| Crystal | Symmetry | Case | Theory | Result |
|---|---|---|---|---|
| Mg8Mn | I4/mmm | - | r2SCAN | Mn 3d partial density of states at the Fermi level per eV per Mn atom 0.65 |
| Bi₇Sb₅ | Cm | 121Sb nuclear gamma resonance (NGR) spectrum | r²SCAN+rVV10 | mean isomer shift δ with respect to InSb -2.07 mm/s |
| ordered Ag₃In₀.₅Ga₀.₅ | R3̄ | - | r2SCAN | Ga 4s orbital occupancy per atom 1.5; mean energy of the filled gallium 4s states measured from the Fermi level -6.07 eV; Ga 4p orbital occupancy per atom 2.5; mean energy of the filled gallium 4p states measured from the Fermi level -3.02 eV |
| SrBiSbO₆ | P3̄1c | - | r²SCAN + SOC | spin-orbit-induced spin splitting in the valence band 0.00 meV; valence-band linear Rashba/Dresselhaus spin-splitting coefficient 0.00 eV Å; spin-splitting energy ΔE (CB) 0.00 meV; conduction-band spin-splitting coefficient α 0.00 eV Å |